| crystal | space group | case | theory | remark | result |
|---|---|---|---|---|---|
| HfZrNi2Ge2 | Pmn21 | - | DFT-r2SCAN | - | average DOS within approximately ±0.4 eV of the Fermi level 0.390 states/eV per atom; energy relative to the composition-weighted average of HfNiGe and ZrNiGe in their Pnma forms 1.072 meV per atom |
| Ti8C5 | No. 166 | substitutional tantalum impurity at the titanium site (Ta_Ti) (3-fold site), 1/16 substitution | DFT (LDA) | - | average DOS within approximately ±0.4 eV of the Fermi level 0.476 states/eV per atom |
| Ag5MgCa | No. 119 | - | DFT-r2SCAN | - | average DOS within approximately ±0.4 eV of the Fermi level 0.352 states/eV per atom |
| Cu5Sc | No. 216 | substitutional lutetium impurity at the scandium site (Lu_Sc), 1/4 substitution | DFT-r2SCAN | - | average DOS within approximately ±0.4 eV of the Fermi level 0.492 states/eV per atom |
| SrFe2In3 | Cmcm | Ga substituting for In (8-fold site), 1 in 12 | DFT-PBEsol | not the ground state | average DOS within approximately ±0.4 eV of the Fermi level 0.878 states/eV per atom; DOS spin polarization near E_F -44.98 %; net spin magnetic moment per cell 16.08 μB; largest local magnetic moment (spin contribution) 2.159 μB |
| MgAu5As | P4/mmm | neutral As vacancy, 28-atom cell | HISS | doubtful | average DOS within approximately ±0.4 eV of the Fermi level 0.258 states/eV per atom |
| Mo | Im-3m | Sr substituting for Mo, 6.25% Sr | r2SCAN+rVV10 | - | average DOS within approximately ±0.4 eV of the Fermi level 0.605 states/eV per atom |
| Co2AlGe | Fm-3m | Si substituting for Al, 1 in 8 | HSEsol | - | average DOS within approximately ±0.4 eV of the Fermi level 0.206 states/eV per atom; DOS spin polarization near E_F 9.71 %; net spin magnetic moment per cell 12.89 μB; largest local magnetic moment (spin contribution) 1.024 μB |
| Au2Nb | No. 191 | - | v2-sregTM | - | average DOS within approximately ±0.4 eV of the Fermi level 0.375 states/eV per atom |
| LaNiCu11 | P-1 | neutral Cu vacancy (next to 9 Cu, 2 La and 1 Ni), 26-atom cell | DFT-PBEsol | - | average DOS within approximately ±0.4 eV of the Fermi level 0.399 states/eV per atom |
| InCuAg4 | No. 8 | neutral hydrogen in an interstitial position (H_i), simulation box of 36 atoms | vdW-DF2 | - | average DOS within approximately ±0.4 eV of the Fermi level 0.264 states/eV per atom |
| In9Au4Pd11 | No. 65 | - | DFT-r2SCAN | - | average DOS within approximately ±0.4 eV of the Fermi level 0.336 states/eV per atom |